Simulation summary

- wurtzite gallium mononitride [P63mc], Li_Ga, charge 0, spin 1, about Cs symmetry, nucleus: Ga with 4 N at 1.92 to 1.96 Å, 1.96 Å from the atom with the most spin, mean of 3 alike: HSE06 (remark: the isotropic part lacks core polarization) Fermi contact term for ⁶⁹Ga -47.0 MHz, ⁶⁹Ga anisotropic hyperfine parameter b (A∥ = a + 2b) 0.63 MHz